DFT results

Within r2SCAN meta-GGA, the (221̄) face of Rb₄Fe₁₆GeTe₁₉ (C2) is found to have a surface energy of 0.37 J/m². Within r²SCAN+rVV10, the (112̄0) face of Y₂Zr₂O₆ClF (R3m) is found to have a surface energy of 1.33 J/m². Within r2SCAN meta-GGA, the (001) surface of Ta6Ga2Ge9As (C2) is found to have a surface energy of 1.42 J/m². Within r2SCAN meta-GGA, the (110) face of Be₂BPN₄ (I4̄) (remark: may be polar) is found to have a surface energy of 2.85 J/m². The (101̄) face of BiNb₂SbO₈ (P2₁) was studied in r2SCAN meta-GGA, where its surface energy equals 0.64 J/m². Within r2SCAN meta-GGA, the (01-1) surface of OsSi2P4 (P1) (remark: may be polar) is found to have a surface energy of 1.36 J/m². The (011) face of Hg₁₀TcSiSe₄S₈ (P1) was studied in r²SCAN+rVV10 (remark: perhaps lowered by a distortion), where its surface energy equals 0.37 J/m². The (100) face of NiRhBi₄ (P2₁/c) (nonmagnetic calculation) was studied in r²SCAN+rVV10, where its surface energy equals 0.68 J/m². The (0001) face of Ba₂Gd₅Sb₃Te₄ (R3̄m) was studied in r2SCAN meta-GGA, where its surface energy equals 0.72 J/m². Within r2SCAN meta-GGA, the (331) surface of Sc2CuAu (Fm-3m) is found to have a surface energy of 1.39 J/m². Within r2SCAN meta-GGA, the (123̄2) face of RbBO₂ (R3̄c) is found to have a surface energy of 0.37 J/m². Within r2SCAN meta-GGA, the (211) face of La₁₂Cu₁₁Sb₁₆ (P4̄) is found to have a surface energy of 0.97 J/m².